DFT results

| formula | theory | result |
|---|---|---|
| orthorhombic perovskite sodium magnesium fluoride (101)/monoclinic bismuth vanadate (010) interface | r²SCAN+rVV10 with HSE06 band edges | valence-band offset (NaMgF3 minus BiVO4) -2.33 eV; conduction-band offset (NaMgF3 minus BiVO4) 4.15 eV |
| cubic cesium bromide (110)/zircon-type zirconium silicate (100) interface | r²SCAN+rVV10 with HSE06 band edges | valence-band offset (CsBr minus ZrSiO4) 1.07 eV; conduction-band offset (CsBr minus ZrSiO4) 0.148 eV |